DFT results

Crystal	Space group	Case	Method	Remark	Result
Mn + H dissociation channel of the isolated MnH molecule	-	-	ωB97M-V//ωB97X-D3(BJ)	not checked against measurements; a ground state's spin is unsure	D_0 1.44 eV
Ru	P63/mmc	C trapped at a vacancy	PBEsol on rescaled r2SCAN geometries	not checked against measurements	base-10 logarithm of the number of vacancies per host atom needed to bind half of the carbon atoms at 100 °C -14.2; base-10 logarithm of the number of vacancies per host atom needed to bind half of the carbon atoms at 400 °C -8.3; base-10 logarithm of the number of vacancies per host atom needed to bind half of the carbon atoms at 800 °C -5.6
Pca2₁ Hf₀.₅Zr₀.₅O₂ with 12.5% Fe on cation sites, compensated by vacancies on 3.12% of O sites	-	stress-free, one quasi-random Hf14Zr14Fe4O62 cell, uniform polarization reversal with the polar and spacer layers swapping roles	PBEsol	the same calculation in r2SCAN+rVV10 missed its lab check; an electronic state is unsure; real films switch at far lower fields	intrinsic coercive field for forward switching, from the steepest slope of the energy path 12.0 MV/cm; intrinsic coercive field from max. dE/dP along the path, backward switching 8.7 MV/cm
hydroxylated (0001) surface of α-Al₂O₃ at a bridging OH coverage of 15.3 nm⁻²	-	band of the Al-O stretch of OH bonded to two Al and Hf (mixed with the motion of the slab's own bonds; bend of OH bonded to two Al; the lower in wavenumber of 2 such; one mode per cell) at the reacting site after the step O-H* + O-HfCl3* → (O)2HfCl2* + HCl (earlier: HfCl4 binds at O-H and loses Cl as HCl), 1.4 nm² cell	r2SCAN+rVV10	the product may have lower forms	mean bond length ⟨r⟩ of the stretching bonds 1.873 Å; bond-projected interatomic force constant in Cartesian coordinates 6.7 eV/Å²
splitting of chemisorbed SiBrCl₂ into adsorbed SiBrCl and a chlorine adatom on Si-terminated Mo₃Si(110)	-	-	rev-vdW-DF2	this method missed its lab check	energy barrier for the surface reaction from the adsorbed initial state 0.33 eV
InGaZnO₄ (amorphous, low density, 5.53 g/cm³)	-	nearest metal to an H on metal at interstitial H (charge -1)	r2SCAN	such values missed their lab check, which had only other elements; a learned potential made the glass; some sites include a lasting rearrangement of the glass; most sites probably have a lower form	¹¹⁵In C_Q magnitude (mean of 9 In sites) 229 MHz; lower end of the range of ¹¹⁵In C_Q magnitudes at 9 indium sites 108 MHz; maximum magnitude of the ¹¹⁵In quadrupolar coupling constant C_Q over 9 In sites 508 MHz; spread (1 s.d.) in the absolute value of the nuclear quadrupole coupling constant C_Q of ¹¹⁵In among 9 sites where the atom is indium 159 MHz; size of the quadrupole coupling C_Q of ¹¹⁵In (mean over the 5 sites where it's bonded to 4 O and 1 H) 294 MHz; size of the quadrupole coupling C_Q of ¹¹⁵In (mean over the 4 sites where it's bonded to 5 O and 1 H) 149 MHz
otherwise clean Al0.5Ga0.5As(110)	-	reaction CH3* + H* → CH4(g) (recombinative desorption) at two bonded surface atoms (Ga-CH3 and As-H), 1.36 nm² cell	HSE06-D3(BJ)//r2SCAN+rVV10	not checked against measurements; one random arrangement of the alloy	energy change of reaction, final state = separated products -0.10 eV; ΔE_rxn (adsorbed products, before desorption) -0.32 eV; E_des (product) 0.22 eV
gas-phase EI fragmentation pathway GaCl₂(NH₃) + e⁻ → GaCl(NH₃) + Cl⁺ + 2e⁻	-	-	r2SCAN-D4//ωB97X-D3(BJ)	not checked against measurements	thermochemical reaction threshold ΔE(0 K) 15.81 eV